Computed values

* CdSn5O6, sheet: GGA-PBE (remark: doubtful) IP 4.5 eV
* ordered W0.5Mo0.5Te2, nanosheet: revTPSS IP 4.8 eV